Simulation summary

Mg5ScPd3Zn3 (#44) | DFT-HSE06 (remark: doubtful: it includes the strain energy of another functional's geometry) | enthalpy of formation: -0.5 eV atom⁻¹
Ti3Mo3IrCu (R3) | PET-MAD-S 1.6 (machine-learned potential) (remark: without LO-TO splitting) | highest phonon wavenumber at q = 0 (without LO–TO splitting): 311 cm-1
ZnGeO3 (#2), lattice fixed to that of ZnTiO3 | DFT-PBEsol (remark: without LO-TO splitting) | highest phonon wavenumber at q = 0 (without LO–TO splitting): 785 cm-1
RuRhPtAl3 (#38), +3% biaxial strain parallel to (001) | HSE12 | V/N: 14 A^3/atom
Zr4Al3 (#191) | WC | electronic density of states near the Fermi level (within about 0.2 eV): 0.586 states/eV per atom
hexagonal BN | r2SCAN+rVV10 | softest optical mode frequency at q = 0 (negative if unstable): 53.70 cm-1
KLiTa2O6 (Pmm2) | DFT (LDA) | theoretical minimum vertical band gap: 2.246 eV
NaBiTe2 (#166) | DFT-PBEsol (remark: without LO-TO splitting) | highest phonon wavenumber at q = 0 (without LO–TO splitting): 142 cm-1